First-principles data

We ran r2SCAN meta-GGA on the 24 Ga atoms in non-crystalline InGaZnO4 (defect-free, quenched sample 8) (remark: not checked against measurements; a learned potential made the glass) and found that its initial-state Ga 1s core-level shift (CLS) from the mean binding energy of all Ga sites, averaged over the 19 with 4 O nearest neighbours is -0.05 eV and its initial-state Ga 1s core-level shift (CLS) from the mean binding energy of all Ga sites, averaged over the 5 with 5 O nearest neighbours is 0.19 eV.